DFT results

* Sr2CdO3 in Imm2: OFR2 effective mass of electrons 0.32 m0
* TiSnPtS6 in P3m1: DFT-LDA (remark: doubtful: the gap is so narrow that the bands may be inverted) effective mass of electrons 0.81 m0
* Y2In2SeS5 in P1: r2SCAN meta-GGA effective mass of electrons 0.46 m0
* MgCdSi2Sb4 in #82: PBEsol+D3(BJ) effective mass of electrons 0.17 m0
* In3AlAsSb3 in #8: HSE06 hybrid DFT effective mass of electrons 0.04 m0
* Zn3SSeTe in #44: mTASK effective mass of electrons 0.19 m0
* MgPb4Se3S2 in #71: r2SCAN meta-GGA effective mass of electrons 0.21 m0
* CuAlSeTe in #9: r2SCAN meta-GGA effective mass of electrons 0.14 m0
* LaInS2 in #38: mBEEF (remark: doubtful: the gap is so narrow that the bands may be inverted) effective mass of electrons 0.70 m0
* CaHgBr2 in R-3m: DFT (PBEsol) effective mass of electrons 0.60 m0
* Li2MgZnAs2 in P-4m2, 1 + 1 superlattice: r2SCAN meta-GGA (remark: doubtful) effective mass of electrons 0.18 m0
* CsIrS2 in #164: DFT (PBEsol) (remark: doubtful) effective mass of electrons 0.64 m0
* KNaSnF6 in #149: HSE06 hybrid DFT effective mass of electrons 0.70 m0
* Pb2Ge2SeSTe2 in #6: N12 effective mass of electrons 0.31 m0
* Ag2HgGeSe2Te2 in #42: HSE06 hybrid DFT (remark: doubtful: the gap is so narrow that the bands may be inverted) effective mass of electrons 0.05 m0
* BaAl2Te4 in #66: WC effective mass of electrons 0.32 m0
* BaSb2O4 in #166: rMGGAC effective mass of electrons 1.51 m0
* CaSF in #12: r2SCAN meta-GGA effective mass of electrons 1.16 m0
* Ga4AlSbAs4 in R3m: TASK effective mass of electrons 0.09 m0
* MgHgIn2F10 in #2: r2SCAN meta-GGA effective mass of electrons 0.53 m0
* NaBiSSe in #160: DFT (PBEsol) effective mass of electrons 0.19 m0
* TaRuBi in #216: DFT (PBEsol) effective mass of electrons 0.21 m0
* CsLiHgTe2 in #119: r2SCAN meta-GGA effective mass of electrons 0.16 m0
* KAlSi in P-6m2: DFT (PBEsol) (remark: doubtful: the gap is so narrow that the bands may be inverted) effective mass of electrons 0.30 m0
* ZnInAlS4 in #82: r2SCAN+D3(BJ)-ATM effective mass of electrons 0.26 m0
* Li3Au3H4F2 in #8: r2SCAN meta-GGA effective mass of electrons 0.23 m0
* K2NaBi in #194: r2SCAN+D3(BJ)-ATM effective mass of electrons 0.10 m0
* Hf2SnS3Se3 in #156: rVV10 (remark: doubtful: the gap is so narrow that the bands may be inverted) effective mass of electrons 0.50 m0
* In3GaP3Sb in #160: r2SCAN+SOC (remark: doubtful: the gap is so narrow that the bands may be inverted) effective mass of electrons 0.05 m0
* YSc2In2N5 in #12: r2SCAN meta-GGA effective mass of electrons 0.52 m0
* Zn2Cd3In2S8 in #22: r2SCAN+D3(BJ)-ATM effective mass of electrons 0.18 m0
* HfCrSi2C4 in #156: r2SCAN+rVV10 (remark: doubtful: the gap is so narrow that the bands may be inverted) effective mass of electrons 0.16 m0